## Pca2_1 Hf0.5Zr0.5O2 (100) slab in vacuum (6 cation layers), [001] polar axis, Hf and Zr on alternating atomic planes, NH3 adsorbed on both surfaces at 2 per 26 Å² each
r2SCAN+rVV10 results
remark: not checked against measurements
change from the bulk in the spacing between cation layers 2 and 3 (counted from the polarization's positive face): 0.9 %
change from the bulk in the spacing between cation layers 3 and 4 (counted from the polarization's positive face): 0.5 %
change from the bulk in the spacing between cation layers 4 and 5 (counted from the polarization's positive face): 1.0 %
change from the bulk in the spacing between cation layers 5 and 6 (counted from the polarization's positive face): 3.3 %